formula & case & functional & remark & result \\
\hline
substrate-free Hf$_{0.5}$Zr$_{0.5}$O$_{2}$ film with a thickness of 8 cation layers, cut parallel to the (101) plane of the polar Pca21 crystal & polar axis c, Hf and Zr in alternate planes, at -3% biaxial strain, with 1 × (OH⁻ added on the positive face and H⁺ added on the negative face) per 35 Å² cell & r²SCAN+rVV10 & not checked against measurements; sensitive to the arrangement of H; the k-mesh can miss a band edge & ionization potential E$_{vac}$ − E$_{VBM}$ at the positively polarized surface 6.17 eV; IP on the negative side of the polarization 6.17 eV; electron affinity (EA) on the face with positive polarisation charge 2.02 eV; EA (negative polar face) 2.02 eV; calculated band-gap energy (counting any surface states) 4.15 eV \\
free-standing ZrO$_{2}$ slab (parent phase: tetragonal P42/nmc, orientation: (112), cation layers: 4) & indexed on a 3.6 × 3.6 × 5.2 Å cell, bare & HSE06 on r²SCAN+rVV10 geometries & not checked against measurements; the film left that phase as it relaxed, and what it became depends on the search; the k-mesh can miss a band edge & ionisation potential averaged over the two faces 6.43 eV; E$_{ea}$ averaged over the two sides 1.60 eV; calculated band-gap energy (counting any surface states) 4.83 eV \\